First-principles data

At the r²SCAN level, Te_{i} (q = 0) in Ba2Bi2O2Te3 (space group C2/m, #12) (27-atom cell) shows a largest shift of a host atom of 1.298 Å. According to r²SCAN, Li_{i} (q = 0) in Ba2ZrSnO6 (space group Fm-3m, #225) (40-atom cell) has a largest shift of a host atom of 0.313 Å. According to r²SCAN, As_{i} (q = 0) in Pb4AsI5 (space group P-1, #2) (30-atom cell) has a largest shift of a host atom of 1.111 Å. At the r²SCAN level, a neutral N interstitial in NbRu5NiAl5 (space group I-4m2) (24-atom cell) shows a largest shift of a host atom of 0.336 Å.